DFT results

| compound | theory | remark | bond dissociation energy at 0 K [eV] |
|---|---|---|---|
| gas-phase dissociation Si(allyl)F3 → SiF3 + allyl | CCSD(T)//ωB97X-D3(BJ) | not checked against measurements | 3.64 |